DFT results

The band of the Si-O stretch of O bonded to Hf and Si (mixed with the Hf-O stretch of O bonded to Hf and Si; one mode per cell) at the reacting site after the step O-H* + Hf(MeCp)2Me(OMe) → O-Hf(MeCp)Me(OMe)* + MeCpH on Q³ α-cristobalite SiO$_{2}$(101) surface (4.9 SiOH nm⁻²) (cell area 1.6 nm²) was studied in DFT (PBEsol) (remark: such values missed their lab check in r2SCAN+rVV10; the product may have lower forms), where its vibrational frequency in the harmonic approximation equals 1043 cm-1.